At the HSE level, Ti2CuGe (P4/mmm) (+0.5% biaxial strain in the (001) plane) shows a lowest optical phonon at the zone centre (negative if imaginary) of 123.7 cm⁻¹.
At the r²SCAN+D3(BJ) level, trigonal HfZrPtS6 (#156) shows a lowest optical phonon at the zone centre (negative if imaginary) of 22.94 cm⁻¹.
At the HSEsol level, orthorhombic ScNbO4 (#36) shows a lowest optical phonon at the zone centre (negative if imaginary) of 44.84 cm⁻¹.
According to r²SCAN, Sr4Zn (I4/m) has a lowest optical phonon at the zone centre (negative if imaginary) of 48.49 cm⁻¹.
According to HSE, CoIr3Sb4Te4 (R3) has a lowest optical phonon at the zone centre (negative if imaginary) of 93.79 cm⁻¹.
At the GGA-PBEsol level, tetragonal Sc6Ag4AlIn (#139) (lattice fixed to that of Sc6Cu4AlIn) shows a lowest optical phonon at the zone centre (negative if imaginary) of 64.09 cm⁻¹.
According to SevenNet-l3i5 (machine-learned potential), tetragonal PrSeF (#129) has a lowest optical phonon at the zone centre (negative if imaginary) of 77.30 cm⁻¹.
According to GGA-PBEsol, hexagonal Zr3IrZnNiAl3 (#174) has a lowest optical phonon at the zone centre (negative if imaginary) of 118.7 cm⁻¹, a resistivity from phonons at 300 K (in the basal plane) of 153.3 μΩ cm, a resistivity from phonons at 300 K (along c) of 25.75 μΩ cm, an electron-phonon coupling constant λ of 0.297 and an electrons' mean free path at 300 K of 5.311 nm.